HSE06 hybrid DFT gives NiNb2O6 [Cmmm] (remark: not the ground state) a formation energy per atom of -2.51 eV per atom.